[HSE06] Mn3O4 (space group I41/amd): maximum local moment m_max = 4.05 Bohr magnetons, saturation magnetisation μ_0M_s = 0.00 T, min(E_non-FM) − EFM = -63 meV per magnetic atom; vs expt.: ordered moment 3.05 μB (hausmannite, for Mn, 29 K, octahedral B site), saturation magnetisation 0.274 T (body-centred tetragonal, 0 K)
[r2SCAN+U] double perovskite Ba2MnWO6 (space group Fm-3m, cubic): E_f = -2.79 eV/atom
[r²SCAN] B2 CaPd: mass per unit volume = 5.65 g/cm3, decomposition energy (negative if stable) = 11 meV per atom, atomization energy per atom = 3.75 eV/atom, density of states at the Fermi energy = 0.33 per eV per atom
[r²SCAN] Pd (space group Fm-3m, cubic): net magnetic moment μ = 0.42 μ_B/atom
[diffusion Monte Carlo on cohesion (with LDA's fixed nodes, against r2SCAN)] AlSI (space group P21/c, monoclinic): ΔE_coh (DMC − DFT) = 0.04 eV/atom
[r²SCAN] intermetallic YFe2Ga (space group Pmma, orthorhombic): mass per unit volume = 6.55 g/cm3, decomposition energy (negative if stable) = 87 meV per atom, atomization energy per atom = 4.37 eV/atom, density of states at the Fermi energy = 0.53 per eV per atom
[diffusion Monte Carlo on cohesion (with LDA's fixed nodes)] Sr2SiS4 (space group P21/m, monoclinic): DMC atomization energy per atom = 4.65 eV/atom
[r²SCAN] ZnMn2Ti3(PO4)6 (space group R3), (11-26) surface (remark: perhaps lowered by a distortion): surface energy γ = 0.75 J/m2